Calculated properties

At the r2SCAN meta-GGA level, Al₃TiN₄ in Pm-3m, cubic shows an interband ε_2 at 3 eV of 0.71 and an interband ε_2 at 5 eV of 1.9.
At the r2SCAN+rVV10 level, Fr₃O₄At in Imm2, orthorhombic shows a nearest-neighbour bond length d(O–At) of 1.94 Å and a nearest-neighbour bond length d(Fr–O) of 2.78 Å.
According to r2SCAN meta-GGA, ScHf₃ in Pmmn, orthorhombic has a formation energy per atom of 0.01 eV atom⁻¹.
According to r2SCAN+rVV10, RbPbSbBr6 in P312 has a CBM effective mass of 0.75 m0.
At the r2SCAN+rVV10 level, CsAcMnTe₃ in P2₁/m, monoclinic shows a DOS-weighted average of E − E_VBM over occupied Ac 5f states of -1.99 eV, a Te 5s PDOS per atom integrated over occupied states of 1.7, a DOS-weighted average of E − E_VBM over occupied Te 5s states of -9.95 eV, a Te 5p PDOS per atom integrated over occupied states of 4.8 and a DOS-weighted average of E − E_VBM over occupied Te 5p states of -1.41 eV.
At the r2SCAN+rVV10 level, Ag₂Ti₂P₂S₁₁ in Pnma, orthorhombic shows a ⟨V_Bader⟩(Ag) of 20.8 Å3, a ⟨V_Bader⟩(Ti) of 9.0 Å3, a ⟨V_Bader⟩(P) of 10.1 Å3 and a ⟨V_Bader⟩(S) of 24.5 Å3.
At the r2SCAN+rVV10 level, Ba₂In₂Bi₂P in C2/m, monoclinic shows a barium electric field gradient (V_zz) of 2.70 ×10²¹ V/m², a (V_xx − V_yy)/V_zz at the Ba site of 0.33, an absolute value of eQV_zz/h at the barium nucleus of 15.4 MHz, a highest-frequency Ba NQR line of 7.86 MHz, an indium electric field gradient (V_zz) of -4.52 ×10²¹ V/m² and a (V_xx − V_yy)/V_zz at the In site of 0.22.
At the r2SCAN meta-GGA level, ordered Hf₀.₅Zr₀.₅Ga in Amm2, orthorhombic shows a Fermi-level density of states g(E_F) in the presence of SOC of 0.50 per eV per atom.
According to r2SCAN meta-GGA, LaMg2Au2Zn2 in R-3m has a reflectivity (450 nm) of 48 %, a reflectivity (550 nm) of 52 %, a reflectivity (633 nm) of 58 % and a reflectivity (650 nm) of 59 %.
According to r2SCAN meta-GGA, YPdPt in Cmcm, orthorhombic has a resistivity × MFP, worst axis of 20.3 ×10⁻¹⁶ Ω m².
At the r2SCAN meta-GGA level, TaNiIrZn in F-43m shows a reflectance dip wavelength of 510 nm and a reflectance at the local minimum of the reflection spectrum of 45 %.
According to r2SCAN meta-GGA, CrNi₂Pt in P4/mmm, tetragonal has a chromium electric field gradient (V_zz) of 1.04 ×10²¹ V/m², a (V_xx − V_yy)/V_zz at the Cr site of 0.00, an absolute value of eQV_zz/h at the chromium nucleus of 3.77 MHz, a highest-frequency Cr NQR line of 1.88 MHz, a nickel electric field gradient (V_zz) of -2.08 ×10²¹ V/m² and a (V_xx − V_yy)/V_zz at the Ni site of 0.72.
At the r2SCAN meta-GGA level, ScAuSb2 in Cm shows a formation energy per atom of -0.51 eV atom⁻¹.
According to r2SCAN meta-GGA, La₆CoZnIn₂ in R-3, rhombohedral has a mean Co spin moment together with the spin it induces in its surroundings of 1.39 μB.
According to r2SCAN meta-GGA, Ti5Ru6As in Immm has a mean interband ε″ (800–2500 nm) of 20.
At the r2SCAN meta-GGA level, Sr2Ni2Ir in C2/c shows a ⟨V_Bader⟩(Sr) of 19.6 Å3, a ⟨V_Bader⟩(Ni) of 20.3 Å3 and a ⟨V_Bader⟩(Ir) of 29.8 Å3.
At the r2SCAN meta-GGA level, La2Rh2Zn in Immm shows an interband ε_2 at 0.5 eV of 33, an interband ε_2 at 0.75 eV of 32, an interband ε_2 at 1 eV of 24, an interband ε_2 at 1.25 eV of 21, an interband ε_2 at 1.5 eV of 20 and an interband ε_2 at 2 eV of 15.
According to r2SCAN+rVV10, TaF₅ in Pnma, orthorhombic has a density of states effective mass for electrons of 9.8 m0, an effective conduction band density of states (300 K) of 7.7e+20 cm⁻³, an energy separation to the next conduction band of 0.00 eV, a hole effective mass of 10 m0, a density-of-states mass m_d* for holes of 13 m0 and an effective valence band density of states (300 K) of 1.2e+21 cm⁻³.
According to r2SCAN+rVV10, C₁₄H₁₀O₆S in P2₁/m, monoclinic has an E_hull of 209 meV atom⁻¹, a cohesive energy of 5.26 eV atom⁻¹ and a D_calc of 1.73 g/cm3.
At the r2SCAN meta-GGA level, Y₂Ti₄In₃C₃ in C2/c, monoclinic shows an yttrium electric field gradient (V_zz) of 4.18 ×10²¹ V/m² and a (V_xx − V_yy)/V_zz at the Y site of 0.31.
According to r2SCAN meta-GGA, Pt₅GaSn in P4/mmm, tetragonal has a gallium electric field gradient (V_zz) of -0.38 ×10²¹ V/m², a (V_xx − V_yy)/V_zz at the Ga site of 0.00, an absolute value of eQV_zz/h at the gallium nucleus of 1.58 MHz, a highest-frequency Ga NQR line of 0.789 MHz, a tin electric field gradient (V_zz) of -1.17 ×10²¹ V/m² and a (V_xx − V_yy)/V_zz at the Sn site of 0.00.
According to r2SCAN shifted to the HSE06 gap + spin-orbit coupling, NaCaBiF₆ in P3, trigonal has a photon energy at which the direct absorption coefficient reaches 1 μm⁻¹ of 5.79 eV, a calculated absorption onset relative to the band gap of 0.43 eV, a photon energy at which the direct absorption coefficient reaches 10 μm⁻¹ of 5.92 eV, a linear absorption coefficient (direct transitions, 589 nm) of 0.00 per μm and an ideal solar cell efficiency η (thickness L = 0.5 μm, direct absorption) of 0.0 %.
According to r2SCAN meta-GGA, Mg₃FeRh₄ in Pmmm, orthorhombic has a ⟨V_Bader⟩(Mg) of 5.0 Å3, a ⟨V_Bader⟩(Fe) of 10.9 Å3 and a ⟨V_Bader⟩(Rh) of 22.2 Å3.
At the r2SCAN meta-GGA level, ordered AlSb₀.₁₂₅As₀.₈₇₅ in F-43m, cubic shows a ⟨q_Bader⟩(Al) of 2.05 e, a ⟨q_Bader⟩(Sb) of -1.94 e and a ⟨q_Bader⟩(As) of -2.06 e.
According to r2SCAN meta-GGA, KAgTiF₆ in P312, trigonal has a calculated minimum vertical gap between the valence and conduction bands of 2.96 eV.
At the r2SCAN+U level, BaSrFe₄O₈ in Imm2, orthorhombic shows a ⟨q_Bader⟩(Ba) of 1.65 e, a ⟨q_Bader⟩(Sr) of 1.65 e, a ⟨q_Bader⟩(Fe) of 1.77 e and a ⟨q_Bader⟩(O) of -1.30 e.
According to r2SCAN meta-GGA, Pt₆InGe in P4/mmm, tetragonal has a ratio of absorption cross-section to particle volume for a small sphere suspended in water at wavelengths of 400 to 700 nm of 8.9 μm²/μm³ and a ratio of absorption cross-section to particle volume for a small sphere suspended in water at wavelengths of 700 to 1350 nm of 2.2 μm²/μm³.
According to r2SCAN meta-GGA, BaSrAuGeSi₂ in Fmmm, orthorhombic has a ⟨q_Bader⟩(Ba) of 1.23 e, a ⟨q_Bader⟩(Sr) of 1.44 e, a ⟨q_Bader⟩(Au) of -1.18 e, a ⟨q_Bader⟩(Ge) of -0.74 e and a ⟨q_Bader⟩(Si) of -0.37 e.
At the r2SCAN meta-GGA level, CuAgAuZn in I-4m2, tetragonal shows an intraband plasma frequency of 9.22 eV, an rms Fermi velocity ⟨v_F²⟩^(1/2) of 13.4 ×10⁵ m/s, a resistivity–mean free path product (ρλ) of 7.84 ×10⁻¹⁶ Ω m², a minimum plasma energy ħω_p of 9.15 eV, a maximum Drude plasma frequency of 9.34 eV and a ρλ along the most favorable axis of 7.55 ×10⁻¹⁶ Ω m².
At the r2SCAN meta-GGA level, V₆Mo₅Al in Immm, orthorhombic shows a ⟨q_Bader⟩(V) of 0.61 e, a ⟨q_Bader⟩(Mo) of -0.75 e and a ⟨q_Bader⟩(Al) of 0.13 e.
According to r2SCAN+rVV10, FrYbCuS₃ in Cmcm, orthorhombic has an Yb 5d PDOS per atom integrated over occupied states of 2.1, an Yb 4f PDOS per atom integrated over occupied states of 13.3, a centre of gravity of the occupied Yb 4f states with respect to the Fermi energy of -1.34 eV, a Cu 3d PDOS per atom integrated over occupied states of 9.5, a centre of gravity of the occupied Cu 3d states with respect to the Fermi energy of -2.56 eV and a S 3p PDOS per atom integrated over occupied states of 4.8.
At the r2SCAN meta-GGA level, Na₂Zr₄(AsO₄)₃(PO₄)₃ in R32, rhombohedral shows a formation energy per atom of -2.60 eV atom⁻¹.